Q: What does r2SCAN+rVV10 give for MnPt2Se6 (C2/m)?
A: The formation enthalpy is -0.51 eV/atom.

In the lab, ZrO2 (monoclinic, P21/c) shows a formation enthalpy of -1100.6 kJ/mol (298 K).
Q: What does r2SCAN+rVV10 give for orthorhombic-I zirconium oxide (Pbca) (remark: doubtful: it includes the strain energy of another functional's geometry)?
A: The formation enthalpy is -3.81 eV/atom.

Q: What does r2SCAN give for Ni4Ru2Si10VW (C2)?
A: The formation enthalpy is -0.32 eV/atom.

Task: estimate the r2SCAN result for AlIr6Rh6Ti3 (Fmm2).
Answer: formation enthalpy -0.66 eV/atom